{"compound": "cubic MgZn7Se8", "space_group": "No. 216", "system": "Ru(Zn) center, chemically ordered alloy, 4b site, 4 Se neighbors, mean bond length 2.47 Å", "method": "DFT (r2SCAN)", "remark": "this charge state isn't settled", "distance from the Ru atom to its nearest neighbour, Se (charge 0) [Å]": 2.54, "displacement of the Ru atom from the lattice site (charge 0) [Å]": 0.02}